Calculated properties

A ruthenium interstitial (Ru(i)) in 4H-SiC (net spin 0 μB at charge 0 and 1 μB at charge -1) was studied in HSE06 (remark: one charge is never the lowest (negative U); such values missed their lab check), where its FWHM at 0 K of the luminescence from hole capture by a centre of charge -1 equals 0.27 eV.
A tin–hydrogen defect pair (Sn(Hf)–H(i)) in m-HfO2 (net spin 0 μB at charge +1 and 1 μB at charge 0) was studied in HISS (remark: one charge is never the lowest (negative U); the host also self-traps holes; such values missed their lab check), where its FWHM at 0 K of the luminescence from hole capture by a centre of charge 0 equals 0.65 eV.